Computed values

Within MACE-MPA-0 (machine-learned potential), Al₃CuRh₂Pt₂ (Pmmm) ((1+1) SL) is found to have a B_0 of 191 GPa. Within PET-OMat-S (machine-learned potential), Ni2Sn2Al (P-3m1) is found to have a B_0 of 86 GPa. Within EAM (force field), AgTi₂Zr₂ (Cmmm) ((1+1) SL) is found to have a B_0 of 103 GPa. SrGeN (P4/nmm) was studied in MACE-MPA-0 (machine-learned potential), where its B_0 equals 55 GPa. GaInP₂ (P3m1) ((2+2) SL) was studied in GFN1-xTB (tight binding), where its B_0 equals 71 GPa. AgCuRu₂Mg₄ (P4/mmm) ((1+1) SL) was studied in HSE06, where its B_0 equals 102 GPa. In₂Ag₃Cu₃ (R3̄m) ((1+1) SL) was studied in MACE-MPA-0 (machine-learned potential), where its B_0 equals 88 GPa. Ca₂LiNaCl₆ (R3) ((1+1) SL) was studied in MACE-MPA-0 (machine-learned potential), where its B_0 equals 24 GPa. Ti6SnPb (F4132) (2 + 2 superlattice) was studied in MACE-MPA-0 (machine-learned potential), where its B_0 equals 109 GPa. AlZn₂La₂Ca₂ (R3̄m) ((2+2) SL) was studied in PET-OMat-S (machine-learned potential), where its B_0 equals 30 GPa. Within GFN1-xTB (tight binding), In3P2As (I-4m2) is found to have a B_0 of 62 GPa. HgZnCdMgSe₄ (Pm) ((2+2) SL) was studied in PET-OMAD-S (machine-learned potential), where its B_0 equals 51 GPa. Ti2Cu3Ag3 (Pmm2) (1 + 1 superlattice) was studied in PET-MAD-S 1.6 (machine-learned potential), where its B_0 equals 118 GPa. Within EAM (force field), Cu₄AgCo (C2/m) ((2+2) SL) is found to have a B_0 of 126 GPa. MgCaRbCsSb₂ (Pmm2) ((1+1) SL) was studied in PBEsol, where its B_0 equals 20 GPa. Within PET-OMat-S (machine-learned potential), Hg₄Mg₂S₄TeSe (Cm) is found to have a B_0 of 45 GPa. BiGaInCoLa (Pmmm) ((1+1) SL) was studied in HSEsol, where its B_0 equals 78 GPa. Within PET-OMat-S (machine-learned potential), In₄AuSb (R3̄m) is found to have a B_0 of 40 GPa. Within PET-OMat-S (machine-learned potential), SnZrSe₂S₂ (C2) ((1+1) SL) is found to have a B_0 of 9 GPa. Cu₄ScGd (Pmna) ((2+2) SL) was studied in PBEsol, where its B_0 equals 99 GPa. Within r2SCAN, Pb₂Ba (P3̄m1) is found to have a B_0 of 33 GPa. Within PBEsol, FrKAg2Te2 (P-3m1) is found to have a B_0 of 27 GPa. Within PET-OMat-S (machine-learned potential), W₂TaHfSi₂ (Fmm2) is found to have a B_0 of 220 GPa. Within PET-OMat-S (machine-learned potential), Au₈PtBa₃ (R3̄m) is found to have a B_0 of 73 GPa. Within rev-vdW-DF2, TlLiBr₂Cl₂ (Cm) ((1+1) SL) is found to have a B_0 of 18 GPa. Within EAM (force field), Au4TiCu (C2/m) (2 + 2 superlattice) (remark: doubtful: it relaxed to a cell whose proportions differ from the given one's by over 8%) is found to have a B_0 of 146 GPa. Within SevenNet-0 (machine-learned potential), HfPtCo2Ni2 (Imm2) (1 + 1 superlattice) is found to have a B_0 of 189 GPa. Within SevenNet-0 (machine-learned potential), Os2MnCoSn8 (P4212) (2 + 2 superlattice) is found to have a B_0 of 78 GPa. Os₄YLa (Pmma) ((2+2) SL) was studied in PET-MAD-S 1.6 (machine-learned potential), where its B_0 equals 156 GPa. Within PET-OMat-S (machine-learned potential), NbZrC (P3̄m1) ((2+2) SL) is found to have a B_0 of 165 GPa. Within MACE-MPA-0 (machine-learned potential), Pb₂Pd₂SeS (Pc) ((2+2) SL) (remark: doubtful: it relaxed to a cell whose proportions differ from the given one's by over 8%) is found to have a B_0 of 60 GPa. Within PET-OMat-S (machine-learned potential), Ni₄Co₂MoMn (P4/mmm) ((1+1) SL) is found to have a B_0 of 189 GPa.